Computed values

HSE06 with r2SCAN's spin-orbit shift run on 2D heterostructure GaSe/SnSe2 finished: calculated bandgap of SnSe2 = 1.45 eV, calculated bandgap of GaSe = 2.98 eV